Calculated properties

Task: estimate the r²SCAN+rVV10 result for Zn-substituted rocksalt MgO (8 Zn_Mg per 16-f.u. cell) (one quasi-random cell, stress-free) (remark: not checked against measurements).
Answer: ΔE vs. 0.5 rocksalt MgO + 0.5 wurtzite ZnO 71.2 meV per formula unit